Q: What does GLLB-SC give for Sr₄PbSe₅ (strontium lead selenide) [I4/m]?
A: The electron band mass is 0.29 m0.

Task: estimate the SOGGA result for TaNbGe (tantalum niobium germanide) [I4mm].
Answer: formation energy from the elements -0.30 eV atom⁻¹

Q: What does r²SCAN-L give for ZnPdPtSi2 [C2]?
A: The cell volume per atom is 16.3 Å³ per atom.

Q: What does r²SCAN+SOC give for Cu2CdSiSeTe3 [Cm] (remark: doubtful)?
A: The electron band mass is 0.09 m0.

Q: What does rev-vdW-DF2 give for Pb₂Sn₂HgTe₅ (lead tin mercury telluride) [Cm]?
A: The cell volume per atom is 34.6 Å³ per atom.

Task: estimate the LDA result for AgRu2 [I4/mcm].
Answer: formation energy from the elements 0.97 eV atom⁻¹

Task: estimate the PET-OMat-S (machine-learned potential) result for Al3As2Sb [Imm2] (+3% biaxial strain in the (010) plane).
Answer: strain energy Es 17.85 meV/atom and mean in-plane stress (negative in compression) 3.597 GPa

Q: What does PBEsol give for HgZn₂Te₃ (mercury zinc telluride) [P3m1] (under +1.2% shear between [11̄00] and [112̄0])?
A: The frequency of the lowest Γ-point optical mode (negative values denote imaginary frequencies) is 23.13 cm⁻¹.